Calculated properties

| formula | space group | functional | result |
|---|---|---|---|
| Cu2ZnMnTe4 | I-42m | r2SCAN+rVV10 | average Bader volume of Cu 16.5 Å3; average Bader volume of Zn 16.8 Å3; average Bader volume of Mn 16.2 Å3; average Bader volume of Te 37.0 Å3 |
| ZrTiTe3 | P21/m | r2SCAN+rVV10 | V/N 26.7 Å^3/atom |